{"compound": "Ba2YCu3O7", "space_group": "Pmmm", "method": "r2SCAN", "net magnetization [μB/atom]": 0.0}
{"compound": "rhombohedral cesium lithium lanthanum bromide Cs2LiLaBr6", "space_group": "#166", "method": "r²SCAN+rVV10", "net magnetization [μB/atom]": 0.0}
{"compound": "orthorhombic ZrPCl", "space_group": "#59", "method": "vdW-DF3-opt2", "net magnetization [μB/atom]": 0.0}
{"compound": "rhombohedral BaZn2(PO4)2", "space_group": "#148", "method": "r2SCAN", "net magnetization [μB/atom]": 0.0}
{"compound": "CrTiO4", "space_group": "Pmmm", "method": "r²SCAN+U", "remark": "the magnetic order is undecided", "net magnetization [μB/atom]": 0.3}
{"compound": "NaMnVO4", "space_group": "Fdd2", "method": "r²SCAN+U", "net magnetization [μB/atom]": 0.0}
{"compound": "orthorhombic barium copper palladium oxide Ba2CuPdO4", "space_group": "#51", "method": "r2SCAN", "net magnetization [μB/atom]": 0.0}
{"compound": "orthorhombic barium platinum hydride Ba2PtH6", "space_group": "#64", "method": "r2SCAN", "net magnetization [μB/atom]": 0.0}
{"compound": "tetragonal iron nickel beryllium silicide FeNiBeSi", "space_group": "#129", "method": "PBE", "net magnetization [μB/atom]": 0.0}
{"compound": "tetragonal lead aluminum fluoride PbAlF5", "space_group": "#129", "method": "r²SCAN+rVV10", "net magnetization [μB/atom]": 0.0}
{"compound": "orthorhombic SrCaBr2F2", "space_group": "#51", "method": "HSE06", "net magnetization [μB/atom]": 0.0}
{"compound": "AgRhSe2", "space_group": "R-3m", "method": "r2SCAN", "net magnetization [μB/atom]": 0.0}
{"compound": "orthorhombic lanthanum iridium silicide La2IrSi", "space_group": "#31", "method": "PBE", "net magnetization [μB/atom]": 0.0}
{"compound": "hexagonal FeCN2", "space_group": "#194", "method": "r2SCAN", "net magnetization [μB/atom]": 0.0}
{"compound": "Hf2Ta6N7", "space_group": "Fm-3m", "method": "r2SCAN", "net magnetization [μB/atom]": 0.0}
{"compound": "SrMgMn2Sn2", "space_group": "P4/nmm", "method": "r2SCAN", "net magnetization [μB/atom]": 0.0}